tetragonal Be1 P4 Zn1(111) surface (space group P4$_{1}$, No. 76) by r2SCAN (remark: may be polar) → surface energy γ 0.95 J/m²
rhombohedral Cu4 N6 Se5 Zr6 (space group R-3m, No. 166) by r2SCAN → bulk modulus 139 GPa